strontium zirconate (space group R3m)
functional: r2SCAN+rVV10, averaged at 300 K
mean hole effective mass mh*: 1.97 m0

ZnBeSi2N4 (space group I-4)
functional: r2SCAN, averaged at 300 K, over all directions
mean hole effective mass mh*: 2.23 m0

potassium metaantimonate (space group R3̄)
functional: r2SCAN, averaged at 300 K, over all directions
mean hole effective mass mh*: 8.36 m0

Be₂GeN₄Si (space group I4̄)
functional: r2SCAN+rVV10, averaged at 300 K
mean hole effective mass mh*: 0.92 m0

Ba₂HSb (space group P4/nmm)
functional: r2SCAN+rVV10, without spin-orbit coupling, averaged at 300 K, over all directions
mean hole effective mass mh*: 0.42 m0

GaNaTe₂ (space group I4/mcm)
functional: r2SCAN+rVV10, averaged at 300 K
mean hole effective mass mh*: 0.53 m0

O₄SnZr (space group P2/c)
functional: r2SCAN+rVV10, averaged at 300 K
mean hole effective mass mh*: 2.82 m0

Ba₃In₂O₆ (space group I4/mmm)
functional: r2SCAN, averaged at 300 K, over all directions
mean hole effective mass mh*: 1.00 m0